Calculated properties

Within TM, Fe2 Si1 Zn1 in P4/mmm, #123 is found to have a magnetic moment of 0.34 μB per atom.